DFT results

We ran HISS on SnGe2SiTe8 (space group P-4) (remark: doubtful: it relaxed to a cell whose proportions differ from the given one's by over 8%) and found that its mean electron mass is 0.50 electron masses.
When Sn4CuIr (space group P4/mmm) is calculated with HSEsol+SOC, the density of states within about 0.2 eV of the Fermi level is 0.301 states/eV per atom.